Formula & Symmetry & System & Method & Remark & E$_{seg}$ at the site nearest the fault plane, negative for binding [eV] \\
\hline
cubic NiAl intermetallic & #221 & iron on a nickel site at an antiphase domain boundary lying on (112), fault vector 1/2[11-1] & RPBE on r²SCAN geometries & not checked against measurements & 0.063 \\